First-principles data

Calculations on AlGa2ScO6 [R3, no. 146] with PBE yield an a-axis length of 5.072 angstrom, a c-axis lattice parameter of 13.71 angstrom, a theoretical density of 5.012 g cm⁻³, a mean nearest-neighbour distance of 1.939 angstrom, a shortest Ga–neighbor distance in the first coordination shell of 1.958 angstrom and a maximum first-shell Ga–neighbour separation r_max of 2.142 angstrom.
With PBEsol, we obtain for AgCuS [P4/nmm] an a-axis length of 3.907 angstrom, a c-axis lattice parameter of 6.005 angstrom, a theoretical density of 7.371 g cm⁻³, a mean nearest-neighbour distance of 2.465 angstrom, a shortest Ag–neighbor distance in the first coordination shell of 2.554 angstrom and a maximum first-shell Ag–neighbour separation r_max of 2.825 angstrom. In experiments on AgCuS (stromeyerite, Cmcm), the density is 6.33 g/cm³ (calculated from X-ray cell).
Calculations on LaCuAg2Cl6 [Fm-3m, no. 225] (at 2 gigapascals) with PBEsol yield an a-axis length of 9.998 angstrom, a theoretical density of 4.193 g cm⁻³, a mean nearest-neighbour distance of 2.612 angstrom and an avg. NN distance at the Ag site (12 neighbors) of 3.538 angstrom.
With PBE, we obtain for Ag4ScMg3 [Im-3m, no. 229] an a-axis length of 6.742 angstrom, a theoretical density of 5.952 g cm⁻³ and a mean nearest-neighbour distance of 2.920 angstrom.